Fr3InGa8 (I-4m2) by r2SCAN → electric field gradient V_zz at In -2.93 ×10²¹ V/m², EFG asymmetry (In) 0.00, In NQCC (absolute value) 54.6 MHz, highest-frequency In NQR line 9.11 MHz
Sc4ZrRh5 (P4/mmm) by r2SCAN → position of the reflectivity dip 410 nm, reflectivity at the dip 30 %
Rb2Pb(SeO3)2 (R-3m) by r2SCAN shifted to the HSE06 gap + spin-orbit coupling → ordinary-ray index of refraction at a wavelength of 589 nm 1.94, refractive index n in the crystallographic c direction at λ = 589 nm 1.80
La2Rh4Sn3 (Cmce) by r2SCAN → ΔH_f -0.8 eV per atom
NaAgCu2Cl4 (I-42m) by r2SCAN → energy above the ground-state hull 76 meV/atom, cohesion energy 3.03 eV per atom, density ρ 3.60 g/cm3
K3Ir2O6 (R-3) by r2SCAN → calculated lowest direct bandgap 0.21 eV, bandgap calculated with spin–orbit coupling (SOC) 0.00 eV
Zn6GaAl (P4/mmm) by r2SCAN (remark: elastically unstable) → density ρ 6.78 g/cm3
AgCd3PS6 (Cc) by r2SCAN → electron effective mass m* 0.43 m₀
Pd2Pt3Cu2 (C2/m) by r2SCAN → Cu NQCC (absolute value) 4.37 MHz, highest-frequency Cu NQR line 2.36 MHz
YSb4Te7 (P-3m1) by r2SCAN+rVV10 → worst-axis ρ_0λ 97.9 ×10⁻¹⁶ Ω m²
AcMnOTe2 (C2/m) by r2SCAN → ΔH_f -1.8 eV per atom
RuRh2In4 (I4/mmm) by r2SCAN → B_0 145 GPa
LiTl2ZnCl5 (Cmc21) by r2SCAN+rVV10 → occupied Cl 3p band center relative to the valence band maximum -2.55 eV
Tb4PtGa12 (Im-3m) by r2SCAN → plasma frequency ω_p 3.52 eV, Fermi velocity v_F (rms) 6.51 ×10⁵ m/s, ρ_0 × λ 27.9 ×10⁻¹⁶ Ω m²
Rb2NaUBr6 (P21/c) by r2SCAN+U → electron effective mass m* 50.00 m₀
La2ZnSnSe5 (Cmc21) by r2SCAN+rVV10 → electric field gradient V_zz at Zn 4.19 ×10²¹ V/m², EFG asymmetry (Zn) 0.06, Zn NQCC (absolute value) 12.4 MHz, highest-frequency Zn NQR line 3.71 MHz, electric field gradient V_zz at Sn -1.74 ×10²¹ V/m², EFG asymmetry (Sn) 0.02